First-principles data

TM gives the (1 1 0) surface of Ag5Pt4 (#139) (12.0 Å slab) (remark: doubtful: it includes the strain energy of another functional's geometry) a surface energy σ of 2.09 J m⁻².